DFT results

* CuAl$_3$As$_2$Te$_2$ [P$\bar{4}$m2, #115], fixed CuGa$_3$As$_2$Te$_2$ cell: SevenNet-l3i5 (machine-learned potential) lowest zone-centre optic mode frequency (negative when imaginary) 52.68 1/cm
* BaLa2Se4 [Fd-3m]: r2SCAN+D3(BJ) directional harmonic mean hole mass ⟨1/m$_h$*⟩⁻¹ 0.929 m0
* PtSnSeS$_2$ [C2/m, #12]: HISS calculated smallest direct gap 2.326 eV
* Li$_2$Pb$_2$Se$_3$ [C2/m, #12]: MN15-L electron effective mass 0.28 m0